r2SCAN+SOC run on TaRh6Pt5 [Cmmm], (010) surface, 17.4 Å film finished: work function φ = 5.16 eV
r2SCAN+rVV10 run on Ta3NbSn8 [P422] finished: formation energy per atom = -0.03 eV per atom
GGA-PBEsol run on Ni₆Sn₇Bi [Pm], gallium at the tin position (GaSn) (site 5 of 7), 1/14 substitution finished: near-Fermi-level density of states (DOS, window half-width ≈ 0.4 eV) = 0.454 states/eV per atom
r²SCAN run on Ba₂MgPd₄Sb₃ [P4̄m2], neutral missing palladium atom (VPd) (site 1 of 3), 40-atom simulation cell finished: mean outward relaxation of the nearest neighbours around the defect = 0.051 Å, max. displacement of host atoms = 0.085 Å
GGA-PBEsol run on Sc₄WRu₅ [P4/mmm], neutral scandium antisite on the tungsten site (ScW), 40-atom cell, μi = μi(pure element) finished: defect formation enthalpy ΔHf = -1.59 eV
HSE06 run on TaNb₄ [I4/m], (001) surface plane, 8.2 Å thick film finished: near-Fermi-level density of states (DOS, window half-width ≈ 0.2 eV) = 0.659 states/eV per atom
SOGGA run on nine-layer rhombohedral BaRuO₃ finished: near-Fermi-level density of states (DOS, window half-width ≈ 0.4 eV) = 0.604 states/eV per atom
r²SCAN run on HfCrRuAl [F4̄3m], neutral missing aluminum atom (VAl), 32-atom simulation cell finished: mean outward relaxation of the nearest neighbours around the defect = 0.008 Å, max. displacement of host atoms = 0.049 Å